formula & system & functional & remark & E_seg relative to a substitutional site in bulk Mo (negative if bound) [eV] \\
\hline
Ag at the Σ19 (116)[1-10] symmetric tilt grain boundary in bcc Mo & substituting for Mo 3.1 Å from the boundary plane, one solute atom per 0.61 nm² & DFT (r2SCAN) & this method missed its lab check & -0.85 \\